{"compound": "nickel growth reaction NiCl2(gas) + 1/4 Si2H6(gas) → Ni(solid) + 1/2 SiCl4(gas) + 3/4 H2(gas)", "method": "ωB97M(2) with measured sublimation enthalpies", "remark": "the same calculation in ωB97M-V missed its lab check", "reaction enthalpy at 298 K [eV]": -2.66}
{"compound": "the reaction Mo(N(CH3)2)4(g) + 2 CH3CH2I(g) → Mo(s) + HN(CH3)2(g) + 2 CH2CHI(g) + 2 C2H6(g) + 2 CH2NH(g) + NH3(g)", "method": "ωB97M-V with measured sublimation enthalpies", "remark": "this method missed its lab check", "reaction enthalpy at 298 K [eV]": 0.82}
{"compound": "reaction Rh(EtCp)(chd)(g) + 7 NH3(g) → Rh(s) + C6H6(g) + 7 HCN(g) + 25/2 H2(g)", "system": "chd: 1,3-cyclohexadiene", "method": "ωB97M-V with measured sublimation enthalpies", "remark": "this method missed its lab check", "reaction enthalpy at 298 K [eV]": 12.41}